{"compound": "Cr2MoRh9", "space_group": "P-3m1", "method": "DFT (r2SCAN)", "net magnetic moment μ [μB per atom]": 0.31}
{"compound": "tetragonal CoNiAl2", "space_group": "P4/mmm", "method": "rSCAN", "net magnetic moment μ [μB per atom]": 0.25}